[HSE06+SOC] GaSb₀.₅As₀.₅/GaSb₀.₈₁₂₅As₀.₁₈₇₅, pseudomorphic on InP(001): conduction band offset of GaSb0.8125As0.1875 with respect to GaSb0.5As0.5 = 0.190 eV, valence band offset of GaSb0.5As0.5 with respect to GaSb0.8125As0.1875 = -0.301 eV, calculated band gap Eg of GaSb0.5As0.5 = 0.741 eV, calculated band gap Eg of GaSb0.8125As0.1875 = 0.630 eV
[a dielectric-dependent hybrid+SOC] YScO₃/Ba₀.₅Sr₀.₅Sn₀.₂₅Ti₀.₇₅O₃, pseudomorphic on Ba₀.₅Sr₀.₅Sn₀.₂₅Ti₀.₇₅O₃(001) (remark: this method failed a lab check: barrier for electrons): conduction band offset of Ba₀.₅Sr₀.₅Sn₀.₂₅Ti₀.₇₅O₃ with respect to YScO₃ = -2.915 eV
[HSE06+SOC] AlSb₀.₅₆₂₅As₀.₄₃₇₅/MgTe₀.₁₂₅Se₀.₈₇₅, pseudomorphic on InP(110) (remark: this method failed a lab check: barrier for electrons): conduction band offset of MgTe0.125Se0.875 with respect to AlSb0.5625As0.4375 = -0.060 eV
[a dielectric-dependent hybrid+SOC] SrZrO3/KNb0.5Ta0.5O3, pseudomorphic on KNb0.5Ta0.5O3(001) (remark: this method failed a lab check: barrier for electrons): conduction band offset of KNb0.5Ta0.5O3 with respect to SrZrO3 = -2.278 eV
[HSE06+SOC] GaP/Al₀.₇₅In₀.₂₅P, pseudomorphic on GaP(001): conduction band offset of Al0.75In0.25P with respect to GaP = -0.490 eV, valence band offset of GaP with respect to Al0.75In0.25P = 0.289 eV, calculated band gap Eg of GaP = 2.218 eV, calculated band gap Eg of Al0.75In0.25P = 2.017 eV
[HSE06+SOC] Ge₀.₄₃₇₅Si₀.₅₆₂₅/Ge₀.₀₃₁₂₅Si₀.₉₆₈₇₅, pseudomorphic on Si₀.₅Ge₀.₅(001): conduction band offset of Ge0.03125Si0.96875 with respect to Ge0.4375Si0.5625 = -0.365 eV, valence band offset of Ge0.4375Si0.5625 with respect to Ge0.03125Si0.96875 = 0.211 eV, calculated band gap Eg of Ge0.4375Si0.5625 = 0.955 eV, calculated band gap Eg of Ge0.03125Si0.96875 = 0.801 eV
[a dielectric-dependent hybrid+SOC] Ba0.5Sr0.5Zr0.5Hf0.5O3/LaScO3 on LaScO3(001) (remark: this method failed a lab check: barrier for electrons): conduction band offset of LaScO₃ with respect to Ba₀.₅Sr₀.₅Zr₀.₅Hf₀.₅O₃ = 0.851 eV
[HSE06+SOC] InP/Ga₀.₀₆₂₅In₀.₉₃₇₅As, pseudomorphic on InP(001): conduction band offset of Ga0.0625In0.9375As with respect to InP = -0.468 eV, valence band offset of InP with respect to Ga0.0625In0.9375As = -0.570 eV, calculated band gap Eg of InP = 1.384 eV, calculated band gap Eg of Ga0.0625In0.9375As = 0.346 eV
[HSE06+SOC] Si/Ge₀.₁₅₆₂₅Si₀.₈₄₃₇₅, pseudomorphic on Si₀.₉₀₆₂₅Ge₀.₀₉₃₇₅(001): conduction band offset of Ge0.15625Si0.84375 with respect to Si = 0.102 eV, valence band offset of Si with respect to Ge0.15625Si0.84375 = -0.123 eV, calculated band gap Eg of Si = 1.067 eV, calculated band gap Eg of Ge0.15625Si0.84375 = 1.046 eV
[HSE06+SOC] ZnSe₀.₅₆₂₅S₀.₄₃₇₅/GaAs, pseudomorphic on GaAs(110) (remark: this method failed a lab check: barrier for electrons): conduction band offset of GaAs with respect to ZnSe0.5625S0.4375 = -0.005 eV
[HSE06+SOC] InP₀.₆₂₅As₀.₃₇₅/InAs, pseudomorphic on InAs(001): conduction band offset of InAs with respect to InP0.625As0.375 = -0.286 eV, valence band offset of InP0.625As0.375 with respect to InAs = -0.142 eV, calculated band gap Eg of InP0.625As0.375 = 0.728 eV, calculated band gap Eg of InAs = 0.300 eV
[HSE06+SOC] InSb₀.₄₃₇₅P₀.₅₆₂₅/GaSb, pseudomorphic on GaSb(001): conduction band offset of GaSb with respect to InSb0.4375P0.5625 = 0.413 eV, valence band offset of InSb0.4375P0.5625 with respect to GaSb = -0.336 eV, calculated band gap Eg of InSb0.4375P0.5625 = 0.513 eV, calculated band gap Eg of GaSb = 0.589 eV
[a dielectric-dependent hybrid+SOC] β-Al0.25Ga1.75O3/β-Ga2O3 on β-Al0.25In0.25Ga1.5O3(001): conduction band offset of β-Ga₂O₃ with respect to β-Al₀.₂₅Ga₁.₇₅O₃ = -0.172 eV, calculated band gap Eg of β-Al₀.₂₅Ga₁.₇₅O₃ = 5.055 eV, calculated band gap Eg of β-Ga₂O₃ = 4.896 eV
[a dielectric-dependent hybrid+SOC] KTaO3/PbZr0.5Hf0.5O3 on SrHfO3(001) (remark: this method failed a lab check: barrier for electrons): conduction band offset of PbZr₀.₅Hf₀.₅O₃ with respect to KTaO₃ = 0.692 eV
[a dielectric-dependent hybrid+SOC] PbTi0.75Hf0.25O3/KSb0.75Ta0.25O3, pseudomorphic on PbTi0.75Hf0.25O3(001) (remark: this method failed a lab check: barrier for electrons): conduction band offset of KSb0.75Ta0.25O3 with respect to PbTi0.75Hf0.25O3 = -0.941 eV
[HSE06+SOC] Ga₀.₆₂₅In₀.₃₇₅As/AlSb₀.₆₂₅As₀.₃₇₅, pseudomorphic on InP(001): conduction band offset of AlSb0.625As0.375 with respect to Ga0.625In0.375As = 0.881 eV, valence band offset of Ga0.625In0.375As with respect to AlSb0.625As0.375 = -0.069 eV, calculated band gap Eg of Ga0.625In0.375As = 0.602 eV, calculated band gap Eg of AlSb0.625As0.375 = 1.414 eV
[a dielectric-dependent hybrid+SOC] β-AlGa₀.₅In₀.₅O₃/β-Ga₁.₇₅In₀.₂₅O₃, pseudomorphic on β-Ga₂O₃(001): conduction band offset of β-Ga1.75In0.25O3 with respect to β-AlGa0.5In0.5O3 = -0.285 eV, calculated band gap Eg of β-AlGa0.5In0.5O3 = 5.142 eV, calculated band gap Eg of β-Ga1.75In0.25O3 = 4.863 eV
[HSE06+SOC] AlP₀.₄₃₇₅As₀.₅₆₂₅/GaP₀.₈₁₂₅As₀.₁₈₇₅, pseudomorphic on GaP(001): conduction band offset of GaP0.8125As0.1875 with respect to AlP0.4375As0.5625 = 0.552 eV, valence band offset of AlP0.4375As0.5625 with respect to GaP0.8125As0.1875 = -0.315 eV, calculated band gap Eg of AlP0.4375As0.5625 = 1.806 eV, calculated band gap Eg of GaP0.8125As0.1875 = 2.042 eV
[HSE06+SOC] Ga₀.₅Al₀.₅Sb/InAs, pseudomorphic on GaSb(001): conduction band offset of InAs with respect to Ga0.5Al0.5Sb = -1.292 eV, valence band offset of Ga0.5Al0.5Sb with respect to InAs = 0.371 eV, calculated band gap Eg of Ga0.5Al0.5Sb = 1.184 eV, calculated band gap Eg of InAs = 0.263 eV
[HSE06+SOC] Cd₀.₃₁₂₅Hg₀.₆₈₇₅S/MgSe₀.₈₇₅S₀.₁₂₅, pseudomorphic on InP(001): conduction band offset of MgSe0.875S0.125 with respect to Cd0.3125Hg0.6875S = 2.010 eV, valence band offset of Cd0.3125Hg0.6875S with respect to MgSe0.875S0.125 = 0.753 eV, calculated band gap Eg of Cd0.3125Hg0.6875S = 0.813 eV, calculated band gap Eg of MgSe0.875S0.125 = 3.575 eV
[HSE06+SOC] Mg0.3125Cd0.6875S/Sn0.09375Ge0.90625, pseudomorphic on Sn0.09375Ge0.90625(110) (remark: this method failed a lab check: barrier for electrons): conduction band offset of Sn0.09375Ge0.90625 with respect to Mg0.3125Cd0.6875S = -0.015 eV
[HSE06+SOC] Ga₀.₅₆₂₅Al₀.₄₃₇₅N/Ga₀.₆₈₇₅Al₀.₃₁₂₅N, pseudomorphic on GaN(0001): conduction band offset of Ga0.6875Al0.3125N with respect to Ga0.5625Al0.4375N = -0.151 eV, calculated band gap Eg of Ga0.5625Al0.4375N = 4.003 eV, calculated band gap Eg of Ga0.6875Al0.3125N = 3.795 eV
[a dielectric-dependent hybrid+SOC] β-Ga1.75In0.25O3/β-Ga1.75Al0.25O3, pseudomorphic on β-Ga1.75Al0.25O3(010): conduction band offset of β-Ga1.75Al0.25O3 with respect to β-Ga1.75In0.25O3 = 0.481 eV, calculated band gap Eg of β-Ga1.75In0.25O3 = 4.877 eV, calculated band gap Eg of β-Ga1.75Al0.25O3 = 5.310 eV
[HSE06+SOC] Al₀.₈₇₅In₀.₁₂₅P/Al₀.₃₇₅Ga₀.₆₂₅As₀.₅₆₂₅P₀.₄₃₇₅, pseudomorphic on GaP(001): conduction band offset of Al0.375Ga0.625As0.5625P0.4375 with respect to Al0.875In0.125P = 0.351 eV, valence band offset of Al0.875In0.125P with respect to Al0.375Ga0.625As0.5625P0.4375 = -0.653 eV, calculated band gap Eg of Al0.875In0.125P = 2.093 eV, calculated band gap Eg of Al₀.₃₇₅Ga₀.₆₂₅As₀.₅₆₂₅P₀.₄₃₇₅ = 1.791 eV
[HSE06+SOC] Cd0.375Mg0.625Se/GaAs0.125P0.0625Sb0.8125 on Cd0.375Mg0.625Se(110) (remark: this method failed a lab check: barrier for electrons): conduction band offset of GaAs₀.₁₂₅P₀.₀₆₂₅Sb₀.₈₁₂₅ with respect to Cd₀.₃₇₅Mg₀.₆₂₅Se = 0.025 eV
[HSE06+SOC] Ga0.375In0.625As/Ga0.0625In0.9375P, pseudomorphic on Ga0.0625In0.9375P(110): conduction band offset of Ga0.0625In0.9375P with respect to Ga0.375In0.625As = 0.327 eV, valence band offset of Ga0.375In0.625As with respect to Ga0.0625In0.9375P = 0.514 eV, calculated band gap Eg of Ga0.375In0.625As = 0.571 eV, calculated band gap Eg of Ga0.0625In0.9375P = 1.411 eV
[HSE06+SOC] Hg0.4375Mg0.5625Te/InSb on InSb(110) (remark: this method failed a lab check: barrier for electrons): conduction band offset of InSb with respect to Hg₀.₄₃₇₅Mg₀.₅₆₂₅Te = -0.423 eV
[a dielectric-dependent hybrid+SOC] β-AlGaO₃/β-In₀.₂₅Al₀.₇₅GaO₃, pseudomorphic on β-Ga₂O₃(001): conduction band offset of β-In0.25Al0.75GaO3 with respect to β-AlGaO3 = -0.484 eV, calculated band gap Eg of β-AlGaO₃ = 6.044 eV, calculated band gap Eg of β-In0.25Al0.75GaO3 = 5.496 eV
[HSE06+SOC] GaAs/Hg0.125Zn0.875S0.6875Se0.3125 on GaAs(110) (remark: this method failed a lab check: barrier for electrons): conduction band offset of Hg₀.₁₂₅Zn₀.₈₇₅S₀.₆₈₇₅Se₀.₃₁₂₅ with respect to GaAs = -0.191 eV
[HSE06+SOC] Al₀.₃₁₂₅Ga₀.₆₈₇₅As₀.₄₃₇₅Sb₀.₅₆₂₅/Al₀.₅₆₂₅In₀.₄₃₇₅As, pseudomorphic on InP(001): conduction band offset of Al0.5625In0.4375As with respect to Al0.3125Ga0.6875As0.4375Sb0.5625 = -0.232 eV, valence band offset of Al0.3125Ga0.6875As0.4375Sb0.5625 with respect to Al0.5625In0.4375As = 0.633 eV, calculated band gap Eg of Al₀.₃₁₂₅Ga₀.₆₈₇₅As₀.₄₃₇₅Sb₀.₅₆₂₅ = 1.127 eV, calculated band gap Eg of Al0.5625In0.4375As = 1.528 eV
[a dielectric-dependent hybrid+SOC] Na0.5Ag0.5TaO3/K0.5Ag0.5Ta0.25Nb0.75O3 on SrTiO3(001) (remark: this method failed a lab check: barrier for electrons): conduction band offset of K₀.₅Ag₀.₅Ta₀.₂₅Nb₀.₇₅O₃ with respect to Na₀.₅Ag₀.₅TaO₃ = -0.811 eV
[HSE06+SOC] Ga₀.₂₅Al₀.₇₅N/Ga₀.₆₂₅Al₀.₃₇₅N, pseudomorphic on AlN(0001): conduction band offset of Ga0.625Al0.375N with respect to Ga0.25Al0.75N = -0.513 eV, calculated band gap Eg of Ga0.25Al0.75N = 5.042 eV, calculated band gap Eg of Ga0.625Al0.375N = 4.133 eV